DFT results

According to RPBE on r2SCAN+rVV10 geometries, one Zr atom on free-standing pristine monolayer 1H-MoSe2 (remark: not checked against measurements; a trap on the path costs more to leave; assumes that the spin changes freely) has a permeation barrier across the sheet, referenced to the landing site of 0.48 eV.